First-principles data

Compound, Space group, System, Method, Remark, Result
Cd₂ZnHgS₄, Pc, 2 + 2 superlattice, DFT-PBEsol, -, mean electron mass 0.08 electron masses
MnFe₃PdNi, Pm, -, DFT-PBEsol, doubtful, mean distance from Mn to its 12 nearest neighbours 2.528 Å